When Al2PAs (R-3m) is calculated with SevenNet-l3i5 (machine-learned potential), the bulk modulus is 90 GPa.